DFT results

| crystal | case | theory | remark | result |
|---|---|---|---|---|
| aqueous Si(NH₂)₃-OSiH₃ + H₃PO₄ reaction (Si–O cleavage, silicon oxynitride cluster model) | 3 extra explicit H2O, [etchant] = 1 M, associative pathway | r²SCAN-D4/SMD//B3LYP-D4 | this method missed its lab check; probably overstates the barrier, as another protonated group would leave first | Gibbs energy barrier at 25 °C (largest rise from the reactants or any minimum reached first, even off the path) 112.5 kJ/mol; log10 of the Eyring rate per bond in s⁻¹ (25 °C, 1 mol/L of etchant) -6.9 |
| cleavage by aqueous H₂SO₄ of the Ti–N bond in a Ti(OH)₃-NHTi(OH)₃ cluster modeling the oxidized surface of titanium nitride | route starting with metal binding of the new group, in 1 M pre-associated etchant with 3 extra explicit solvent waters | r²SCAN-D4/SMD//B3LYP-D4 | this method missed its lab check; rough, as its top isn't a saddle; the metal has fewer neighbors than in many solids, so may react far more easily than its film; the metal may hold too few waters; ωB97M-V's barriers on metals are below measured ones; forms with a further bridge, which can be much lower, were left out | Gibbs energy barrier at 25 °C (largest rise from the reactants or any minimum reached first) 39.0 kJ/mol; log10 of the Eyring rate per bond in s⁻¹ (25 °C, 1 mol/L of preassociated etchant) 6.0 |
| aqueous-phase HBr attack that cleaves the Al–O bond of the Al-silicate model cluster Al(OH)₂(H₂O)-OSi(OH)₃ | route starting with metal binding of the new group, in 1 M pre-associated etchant with 3 extra explicit solvent waters | r²SCAN-D4/SMD//B3LYP-D4 | this method missed its lab check; the metal has fewer neighbors than in many solids, so may react far more easily than its film; the metal may hold too few waters; ωB97M-V's barriers on metals are below measured ones; forms with a further bridge, which can be much lower, were left out | Gibbs energy barrier at 25 °C (largest rise from the reactants or any minimum reached first) 59.9 kJ/mol; log10 of the Eyring rate per bond in s⁻¹ (25 °C, 1 mol/L of preassociated etchant) 2.3 |
| Si–O bond cleavage in Si(OH)F₂-OSiH₃ (a cluster model of SiO₂) by HF in aqueous solution | 3 additional explicit waters, etchant concentration 1 mol/L, associative mechanism, alternative to the lowest-energy path located | PBE0-D3(BJ)/SMD//B3LYP-D4 | this method missed its lab check | Gibbs energy barrier at 25 °C (largest rise from the reactants or any minimum reached first) 38.0 kJ/mol |
| Si–H oxidation in SiH(SiH₃)₂–H (Si cluster model) by HOCl(aq) | 3 extra explicit waters, c(etchant) = 1 mol/L, oxidation in one step | ωB97M-V/SMD//B3LYP-D4 | this method missed its lab check; B3LYP-D4 and ωB97M-V disagree, so the saddle may be misplaced | Gibbs energy barrier at 25 °C (largest rise from the reactants or any minimum reached first) 149.8 kJ/mol; log10 of the Eyring rate per bond in s⁻¹ (25 °C, 1 mol/L of etchant) -13.5; log10 of the second-order Eyring rate constant per bond in L mol⁻¹ s⁻¹ (25 °C, dilute limit) -13.5 |
| aqueous oxidation of the Si-Si bond of Si(GeH3)(SiH3)(OH)-SiH3 (a cluster model of SiGe) by HO2⁻ | 1 M etchant, +3 explicit H2O, multi-step oxidation | ωB97M-V/SMD//B3LYP-D4 | this method missed its lab check | Gibbs energy barrier at 25 °C (largest rise from the reactants or any minimum reached first) 32.9 kJ/mol; log10 of the Eyring rate per bond in s⁻¹ (25 °C, 1 mol/L of etchant) 7.0; log10 of the second-order Eyring rate constant per bond in L mol⁻¹ s⁻¹ (25 °C, dilute limit) 9.8 |
| Si(SiH₃)F₂-SiH₃ + H2O (aqueous Si–Si cleavage assisted by H2NCH2CH2NH2, Si cluster model) | 3 extra explicit H2O, [etchant] = 1 M, associative pathway | PBE0-D3(BJ)/SMD//B3LYP-D4 | this method missed its lab check | Gibbs energy barrier at 25 °C (largest rise from the reactants or any minimum reached first) 34.0 kJ/mol; log10 of the Eyring rate per bond in s⁻¹ (25 °C, 1 mol/L of etchant) 6.8 |
| the aqueous cleavage of the Si-N bond of Si(NHSiH3)2(NH2)-NH2 (a cluster model of silicon nitride) by water | 3 further explicit waters, in pure water, an alternative to the lowest path found, associative path | DLPNO-CCSD(T)/CBS//B3LYP-D4 plus ωB97M-V/SMD solvation | this method missed its lab check; ωB97M-V's Si-N barriers are far below those from measured etch rates | Gibbs energy barrier at 25 °C (largest rise from the reactants or any minimum reached first) 92.1 kJ/mol |